Simulation summary

We ran GGA-PBEsol on LiBaN in P4$_{2}$/mmc, tetragonal (remark: without LO-TO splitting) and found that its top zone-centre optical mode is 548 cm^-1. We ran GGA-PBEsol on Cs$_{2}$Ca$_{2}$SbBi in P4mm, tetragonal and found that its lowest zone-centre optic mode frequency (negative when imaginary) is 41.05 cm^-1, its mean electronic dielectric constant ε$_{∞}$ is 6.726 and its long-wavelength index of refraction (isotropic average) is 2.593. We ran r²SCAN on La4P3Se in I4/mmm (on the lattice of Y4P3Se) and found that its intrinsic resistivity at 300 K is 18.6 uOhm cm. When HfV$_{2}$N in P4/nmm, tetragonal is calculated with LDA (remark: doubtful: it includes the strain energy of another functional's geometry), the E$_{form}$ is -1.06 eV/atom. We ran rVV10 on ordered GaTe$_{0.25}$Se$_{0.5}$S$_{0.25}$ in Pm, monoclinic and found that its K$_{0}$ is 29 GPa. We ran r²SCAN on KBaSb in P6$_{3}$/mmc, hexagonal (remark: without LO-TO splitting) and found that its top zone-centre optical mode is 131 cm^-1. We ran rev-vdW-DF2 on ordered Ge$_{0.5}$Si$_{0.5}$C in P$\bar{6}$m2, hexagonal (+0.5% uniaxial strain along [11-20]) (remark: without LO-TO splitting) and found that its top zone-centre optical mode is 909 cm^-1. When SrMnF$_{6}$ in R$\bar{3}$m, rhombohedral is calculated with QSGW, the computed energy band gap is 8.50 eV. When Sr2ZrO4 in Pbam is calculated with r²SCAN, the computed energy band gap is 4.07 eV. When Sn$_{2}$Zn$_{3}$O$_{5}$ in R3m, rhombohedral is calculated with GGA-PBEsol, the lowest zone-centre optic mode frequency (negative when imaginary) is -33.13 cm^-1. We ran PET-OMat-S (machine-learned potential) on ordered CdS$_{0.2}$Te$_{0.8}$ in I$\bar{4}$, tetragonal and found that its mean atomic volume is 34.1 A^3/atom. When WMoNiAl in F-43m is calculated with HSE (remark: doubtful: a missing or small moment may come from starting with too little spin, or none), the E$_{form}$ is 0.02 eV/atom. We ran HSE on Ru$_{2}$ZnAl$_{3}$ in Cmmm, orthorhombic (remark: doubtful: it includes the strain energy of another functional's geometry) and found that its E$_{form}$ is -0.66 eV/atom. We ran HSE on MgHf$_{2}$C in R3m, rhombohedral (remark: doubtful: it includes the strain energy of another functional's geometry) and found that its structural energy difference relative to the P63/mmc form is 12.63 meV atom⁻¹. We ran PET-MAD-S 1.6+D3(BJ) (machine-learned potential) on SbSCl in P3m1, trigonal (remark: without LO-TO splitting) and found that its top zone-centre optical mode is 287 cm^-1. When orthorhombic Ba1 Sb2 Sr1 Zn1 in No. 36 is calculated with GGA-PBEsol, the lowest zone-centre optic mode frequency (negative when imaginary) is 51.38 cm^-1, the orientation-averaged phonon thermal conductivity at 300 K is 1.414 W/(m K) and the average lattice thermal conductivity of the isotopically pure crystal at 300 K is 1.419 W/(m K). When BaMgCu$_{2}$ in R$\bar{3}$m, rhombohedral is calculated with GGA-PBEsol, the elastic stiffness c13 is 18.57 GPa, the elastic stiffness c33 is 57.08 GPa, the elastic stiffness c44 is 11.95 GPa, the direction-averaged ω$_{p}$ is 4.723 eV, the ħω_p,ab is 5.289 eV and the c-axis Drude plasma frequency is 3.312 eV. When ordered SnPtS$_{3.5}$Te$_{0.5}$ in Cm, monoclinic is calculated with r²SCAN, the mean separation ⟨d⟩ between tin and its 6 closest neighbors is 2.602 Å. We ran PBEsol+U on AuCu$_{3}$O$_{2}$ in P2, monoclinic and found that its computed energy band gap is 0.73 eV. We ran GGA-PBEsol on Zn3SnS2Se2 in Cmmm and found that its E$_{form}$ is -0.43 eV/atom. We ran DD-RSH-CAM on Ca$_{2}$BeN$_{2}$ in I4/mmm, tetragonal (on the lattice of Sr2BeN2) and found that its computed energy band gap is 2.07 eV. We ran HSE on MgYScHfO$_{6}$ in R3, rhombohedral and found that its mean atomic volume is 12.1 A^3/atom. When Cu3Au-type Pt$_{3}$Sn (-0.5% biaxial strain in the (111) plane) is calculated with GGA-PBEsol (remark: without LO-TO splitting), the top zone-centre optical mode is 179 cm^-1. When Ti$_{2}$CuAl$_{5}$ in Cmmm, orthorhombic is calculated with GGA-PBEsol, the intrinsic resistivity at 300 K is 9.7 uOhm cm.